DFT results

ZrNb2Fe9 (space group R-3m) / r²SCAN / zirconium 4d occupation number per atom: 3.1 / barycentre of the filled part of the Zr 4d band referenced to the Fermi energy: -2.50 eV / niobium 4d occupation number per atom: 4.3 / barycentre of the filled part of the Nb 4d band referenced to the Fermi energy: -2.61 eV / iron 3d occupation number per atom: 6.8 / barycentre of the filled part of the Fe 3d band referenced to the Fermi energy: -2.66 eV